Computed values

When NaCl [Fm-3m] (in tension along [110], other stresses relaxed) is calculated with r²SCAN (remark: past the first instability in r2SCAN), the length of the most stretched Na–Cl bond at 28.7% tensile strain is 3.180 Å, the length of the most stretched Na–Cl bond at 30% tensile strain is 3.201 Å, the length of the most stretched Na–Cl bond at 32.5% tensile strain is 3.245 Å, the length of the most stretched Na–Cl bond at 35% tensile strain is 3.289 Å and the length of the most stretched Na–Cl bond at 37.5% tensile strain is 3.334 Å.